With RPBE ΔSCF on r2SCAN+rVV10 geometries, we obtain for a surface Ti atom (bonded to 8 Si, and to C of the adsorbate; level with the adsorbate-free surface's top heavy atom) beside reacted SiMe3Cl (split into C3H9Si (on Si and Ti) and Cl (on Ti)) on bare C54-TiSi2(001) (coverage 0.64 per nm²) (remark: its lab check passed, but had no case like this; the thin slab distorts; the surface is metastable, as it has a lower form; other products may be lower) a Ti 2p3/2 BE shift from the substrate signal of 0.53 eV.